Calculated properties

Crystal & Symmetry & Theory & Result & experiment \\
\hline
Sr₂GeP₂ & P2₁/c, monoclinic & r2SCAN+rVV10 shifted to the HSE06 gap & refractive index (589 nm, nearly ⊥ bc plane) 2.61; n (E ∥ b, λ = 589 nm) 3.37; principal refractive index at 589 nm (axis inclined 6° to c) 4.34 & - \\
KBiO2 & C2/c & r2SCAN shifted to the HSE06 gap & n (E ∥ b, λ = 589 nm) 2.02; principal refractive index at 589 nm (axis inclined 17° to c) 2.08; refractive index at 589 nm in a direction 60° from the a axis 2.22 & - \\
RbNaTl2Br8 & I-4 & r2SCAN+rVV10 shifted to the HSE06 gap & refractive index perpendicular to the c axis at 589 nm 2.13; refractive index along the c axis at 589 nm 2.05 & - \\
C₆H₈FNO₂ & P4₁, tetragonal & r2SCAN+rVV10 shifted to the HSE06 gap & refractive index perpendicular to the c axis at 589 nm 1.62; refractive index along the c axis at 589 nm 1.60 & - \\
Ac2PbAt2 & R-3m & r2SCAN+rVV10 shifted to the HSE06 gap & refractive index perpendicular to the c axis at 589 nm 2.99; refractive index along the c axis at 589 nm 3.56 & - \\
InBiNa₂Br₆ & R3, rhombohedral & r2SCAN shifted to the HSE06 gap+SOC & refractive index perpendicular to the c axis at 589 nm 2.56; refractive index along the c axis at 589 nm 2.59 & - \\
VCu₂KBr₈ & P1̄, triclinic & r2SCAN+rVV10 shifted to the HSE06 gap & RI at 589 nm (vibration direction 9° from b) 1.47; refractive index at 589 nm in a direction 19° from the a axis 2.14; principal refractive index at 589 nm (axis inclined 30° to c) 2.19 & - \\
Gd₄N₂SeS₂ & C2/m, monoclinic & r2SCAN shifted to the HSE06 gap & refractive index at 589 nm in a direction 63° from the a axis 2.60; principal refractive index at 589 nm (axis inclined 24° to c) 2.65; n (E ∥ b, λ = 589 nm) 2.67 & - \\
Np₂AcRb₃S₆ & C2/m, monoclinic & r2SCAN+rVV10 shifted to the HSE06 gap & refractive index n for 589 nm light polarised normal to (001) 2.15; n (E ∥ b, λ = 589 nm) 2.82; refractive index along the a axis at 589 nm 2.83 & - \\
PdZnLi₂F₈ & Cmmm, orthorhombic & r2SCAN shifted to the HSE06 gap & refractive index along the a axis at 589 nm 1.72; n (E ∥ b, λ = 589 nm) 1.66; refractive index along the c axis at 589 nm 1.74 & - \\
InAlSe3 & Cmc21 & r2SCAN+rVV10 shifted to the HSE06 gap & refractive index along the a axis at 589 nm 2.97; n (E ∥ b, λ = 589 nm) 2.92; refractive index along the c axis at 589 nm 2.97 & - \\
CdGaSbO5 & C2/c & r2SCAN shifted to the HSE06 gap & principal refractive index at 589 nm (axis inclined 10° to c) 1.91; refractive index (589 nm, nearly ⊥ bc plane) 1.94; n (E ∥ b, λ = 589 nm) 1.95 & - \\
C₂₀H₂₀N₂O₈ & P1̄, triclinic & r2SCAN+rVV10 shifted to the HSE06 gap & RI at 589 nm (vibration direction 40° from b) 1.47; refractive index at 589 nm in a direction 19° from the a axis 1.78; principal refractive index at 589 nm (axis inclined 40° to c) 1.94 & - \\
LaSCl & P21/c & r2SCAN+rVV10 shifted to the HSE06 gap & n(589 nm) for E ⊥ bc 2.11; refractive index along the c axis at 589 nm 2.25; n (E ∥ b, λ = 589 nm) 2.25 & - \\
MgAgCl₄ & P2₁/c, monoclinic & r2SCAN+rVV10 shifted to the HSE06 gap & principal refractive index at 589 nm (axis inclined 22° to c) 1.51; n (E ∥ b, λ = 589 nm) 1.54; refractive index at 589 nm in a direction 52° from the a axis 2.03 & - \\
MgCsSbS₃ & P2₁/m, monoclinic & r2SCAN+rVV10 shifted to the HSE06 gap & principal refractive index at 589 nm (axis inclined 8° to c) 2.24; refractive index (589 nm, nearly ⊥ bc plane) 2.63; n (E ∥ b, λ = 589 nm) 2.78 & - \\
C₁₂H₃₆Cl₃CrO₆S₆ & R3̄, rhombohedral & r2SCAN+rVV10 shifted to the HSE06 gap & refractive index perpendicular to the c axis at 589 nm 1.68; refractive index along the c axis at 589 nm 1.69 & - \\
PaCs₂SeI₅ & I4mm, tetragonal & r2SCAN shifted to the HSE06 gap+SOC & refractive index perpendicular to the c axis at 589 nm 2.15; refractive index along the c axis at 589 nm 2.22 & - \\
HfPbLi₂F₈ & I4̄, tetragonal & r2SCAN shifted to the HSE06 gap & refractive index perpendicular to the c axis at 589 nm 1.62; refractive index along the c axis at 589 nm 1.63 & - \\
K2H2P2O6·2H2O & P21/c & r2SCAN shifted to the HSE06 gap & principal refractive index at 589 nm (axis inclined 33° to c) 1.53; n (E ∥ b, λ = 589 nm) 1.56; refractive index at 589 nm in a direction 41° from the a axis 1.57 & K2H2P2O6(H2O)2 (monoclinic): refractive index = 1.5314 (single crystal, at 589 nm, middle principal value) \\
Sr8AuP5 & I-4 & r2SCAN+rVV10 shifted to the HSE06 gap & refractive index perpendicular to the c axis at 589 nm 3.87; refractive index along the c axis at 589 nm 3.49 & - \\
BaSr₂As₂O₈ & R3̄m, rhombohedral & r2SCAN shifted to the HSE06 gap & refractive index perpendicular to the c axis at 589 nm 1.79; refractive index along the c axis at 589 nm 1.81 & - \\
Bi₂Se₃O₁₀ & C2/c, monoclinic & r2SCAN shifted to the HSE06 gap & refractive index along the a axis at 589 nm 1.98; n (E ∥ b, λ = 589 nm) 2.04; refractive index n for 589 nm light polarised normal to (001) 2.11 & - \\
ZnP₂S₆ & C2/c, monoclinic & r2SCAN shifted to the HSE06 gap & refractive index n for 589 nm light polarised normal to (001) 2.47; n (E ∥ b, λ = 589 nm) 2.55; refractive index along the a axis at 589 nm 2.61 & - \\
CuTmCaSe₂S & Cmcm, orthorhombic & r2SCAN shifted to the HSE06 gap & refractive index along the a axis at 589 nm 2.82; n (E ∥ b, λ = 589 nm) 2.78; refractive index along the c axis at 589 nm 2.77 & - \\
SmPmK₂Se₄ & P2/m, monoclinic & r2SCAN+rVV10 shifted to the HSE06 gap & refractive index n for 589 nm light polarised normal to (001) 2.33; n (E ∥ b, λ = 589 nm) 2.52; refractive index along the a axis at 589 nm 2.52 & - \\
YAgS2 & P-421m & r2SCAN shifted to the HSE06 gap & refractive index perpendicular to the c axis at 589 nm 2.79; refractive index along the c axis at 589 nm 2.69 & - \\
C12H16N2 & P21/c & r2SCAN+rVV10 shifted to the HSE06 gap & refractive index at 589 nm in a direction 3° from the a axis 1.58; n (E ∥ b, λ = 589 nm) 1.59; refractive index (589 nm, nearly ⊥ ab plane) 1.71 & - \\
C₁₄H₁₄CoN₂O₄ & P1̄, triclinic & r2SCAN+rVV10 shifted to the HSE06 gap & refractive index at 589 nm in a direction 42° from the a axis 1.56; RI at 589 nm (vibration direction 50° from b) 1.80; principal refractive index at 589 nm (axis inclined 46° to c) 2.06 & - \\
PbMnPaO6 & C2 & r2SCAN shifted to the HSE06 gap & refractive index at 589 nm in a direction 30° from the a axis 2.20; principal refractive index at 589 nm (axis inclined 32° to c) 2.25; n (E ∥ b, λ = 589 nm) 2.35 & - \\
Mn₂Li₃Cl₇ & Cmc2₁, orthorhombic & r2SCAN+U shifted to the HSE06 gap & refractive index along the a axis at 589 nm 1.78; n (E ∥ b, λ = 589 nm) 1.79; refractive index along the c axis at 589 nm 1.79 & - \\
PtZnF₅ & C2/c, monoclinic & r2SCAN shifted to the HSE06 gap & principal refractive index at 589 nm (axis inclined 34° to c) 1.66; n (E ∥ b, λ = 589 nm) 1.66; refractive index at 589 nm in a direction 56° from the a axis 3.08 & - \\